Simulation summary

Task: estimate the PBEsol+DMFT at 600 K, paramagnetic result for Co4K2As2Cl (space group No. 65) (double counting: following, kelvin: 600).
Answer: DMFT gap in the paramagnetic phase 0.0 eV, ratio of the DMFT effective mass to the band mass 2.0, DMFT-calculated electronic heat capacity coefficient per f.u. 78.0 mJ/(mol K²), largest dynamically screened local magnetic moment along a single axis in the paramagnetic phase (DMFT) 0.6 μB and max. local √⟨m_z²⟩ (DMFT) 1.55 μB

Task: estimate the r2SCAN+rVV10 result for Cu3Tl5Br9 (space group No. 8).
Answer: largest local moment 0.31 μB, magnetisation μ0M 0.00 T and energy of the lowest non-ferromagnetic order relative to the ferromagnetic state -8 meV per magnetic atom

Task: estimate the r2SCAN result for PtRhThSi (space group No. 63).
Answer: D_calc 12.20 g/cm3, ΔE vs. competing phases -55 meV/atom, cohesive energy 6.70 eV/atom and total DOS at the Fermi energy 0.67 per eV per atom

Task: estimate the PBE result for PtIrTmB (space group No. 153).
Answer: formation energy from the elements -0.89 eV/atom

Q: What does RPBE give for ZrCaTeO6 (space group No. 149) (compare: mixture)?
A: The RPBE equilibrium volume is 14.69 Å³ per atom and the energy of formation E_f at the RPBE level is -2.133 eV/atom.

Q: What does r2SCAN give for Li4Mg3Hg2 (space group C2/m)?
A: The formation energy from the elements is -0.22 eV/atom.

Task: estimate the PBE result for BiYSr2O6 (space group No. 225).
Answer: calculated minimum vertical gap between the valence and conduction bands 2.21 eV

Task: estimate the r2SCAN result for Ti2ThN4 (space group No. 62).
Answer: D_calc 6.58 g/cm3, ΔE vs. competing phases -77 meV/atom and cohesive energy 6.76 eV/atom

Q: What does r2SCAN give for Ti4V3C2N5 (space group I4/mmm)?
A: The atomic volume is 9.2 Å³ per atom.

Q: What does r2SCAN give for AlLiSiO4 (space group No. 74)?
A: The formation energy from the elements is -2.95 eV/atom.
When AlLiSiO4 (eucryptite) is measured, the formation enthalpy is -507.1 kcal/mol (298 K).

Task: estimate the HSEsol result for SrAg2Se2 (space group I4/mmm).
Answer: total magnetic moment per atom 0.00 μB/atom

Q: What does PBEsol+DMFT at 600 K give for BaMn2O3 (space group Immm) (double counting: following, kelvin: 600)?
A: The minimum of the magnetic-ion character at the VBM and at the CBM (DMFT, 0 if gapless or if the gap is set by a wide band) is 0.0 %.

Task: estimate the r2SCAN+D4 result for (H3O)Cl3·H2O (space group No. 11).
Answer: formation energy from the elements -0.82 eV/atom

Q: What does PBE give for Sn2Nb2Ta3Ti (space group No. 25)?
A: The modulus of rigidity (G) is 32 GPa and the E-modulus is 91 GPa.

Task: estimate the r2SCAN result for HfCuLi2O4 (space group No. 12).
Answer: formation energy from the elements -2.40 eV/atom

Task: estimate the r2SCAN result for PbCs2O3 (space group No. 63).
Answer: total magnetic moment per atom 0.00 μB/atom

Q: What does r2SCAN+rVV10 give for LaTlF4 (space group No. 141)?
A: The total magnetic moment per atom is 0.00 μB/atom.

Task: estimate the r2SCAN+rVV10 result for defect chalcopyrite CdGa2S4 (space group I-4).
Answer: D_calc 4.03 g/cm3, ΔE vs. competing phases -30 meV/atom and cohesive energy 3.66 eV/atom
In experiments on it, the density is 4.03 g/cm³ (defect chalcopyrite).

Q: What does HSEsol give for SrCu2As2 (space group I4/mmm)?
A: The D_calc is 6.60 g/cm3 and the ΔE vs. competing phases is 6 meV/atom.

Task: estimate the vdW-DF-cx result for SmLiS2 (space group No. 164).
Answer: atomic volume 21.3 Å³ per atom

Task: estimate the r2SCAN result for Ca2LuVO6 (space group P21/c).
Answer: D_calc 5.58 g/cm3, ΔE vs. competing phases 88 meV/atom and cohesive energy 6.23 eV/atom

Q: What does r2SCAN give for ThNiSe (space group No. 194)?
A: The D_calc is 10.52 g/cm3, the ΔE vs. competing phases is 186 meV/atom, the cohesive energy is 5.45 eV/atom and the total DOS at the Fermi energy is 0.17 per eV per atom.

Q: What does r2SCAN give for Zn3RuY2 (space group No. 166)?
A: The total magnetic moment per atom is 0.00 μB/atom.

Q: What does r2SCAN give for HfAgRbF6 (space group No. 9)?
A: The atomic volume is 14.3 Å³ per atom.

Task: estimate the HSE06 result for NaCs2P7 (space group No. 9).
Answer: calculated minimum vertical gap between the valence and conduction bands 2.75 eV

Q: What does HSE06 give for GaCdCl4 (space group No. 2)?
A: The calculated minimum vertical gap between the valence and conduction bands is 3.87 eV.

Task: estimate the r2SCAN result for CuGdBaTe3 (space group No. 63).
Answer: largest local moment 7.01 μB, magnetisation μ0M 0.00 T and energy of the lowest non-ferromagnetic order relative to the ferromagnetic state -1 meV per magnetic atom

Q: What does the learned potential PET-OMATPES, at its own relaxed structure and not DFT's give for Ac4Co2O9 (space group No. 21)?
A: The MLIP-relaxed volume is 13.81 Å³ per atom, the ML-potential energy of formation for structures optimised with the same potential is -2.796 eV/atom and the formation energy with respect to competing phases, with relaxations and energies from the same ML interatomic potential is 92 meV/atom.

Q: What does r2SCAN fit to orders, Monte Carlo give for CrMnCsTe2 (space group No. 66) (transition: Néel)?
A: The Néel temperature from energy mapping is 537 K.

Q: What does r2SCAN give for ZnPd3La3P2 (space group No. 194)?
A: The total magnetic moment per atom is 0.00 μB/atom.

Q: What does HSEsol give for Sr4NaO4F (space group No. 87)?
A: The calculated minimum vertical gap between the valence and conduction bands is 5.04 eV and the D_calc is 4.68 g/cm3.

Task: estimate the r2SCAN result for SnZnNiMg (space group No. 216).
Answer: atomic volume 16.1 Å³ per atom